With SOGGA11, we obtain for chalcopyrite CuBSe₂ ((001)-plane biaxial strain: -4.5%, cell clamped out of plane) a median energy of the optical transitions of 4.602 eV, an energy relative to the unstrained cell of 56.66 meV/atom and a mean in-plane stress, positive in tension of -13.04 GPa.